DFT results

Within DFT-HSE06, Ta on Hf's site near the interface of monoclinic HfO2(001) on amorphous SiO2 (1.0 Å into the monoclinic HfO2 from interface 2, at a site bonded to 7 O) (remark: one site in one model; this method missed its lab check) is found to have a vertical trap level, charge -1 to 0, above the monoclinic HfO₂ valence band edge of 4.79 eV, a structural relaxation energy after vertical charging, q = -1 to q = 0 of 0.89 eV and a ΔQ = (Σ m_i ΔR_i²)^½ between charge states 0 and -1 of 2.5 amu^½ Å.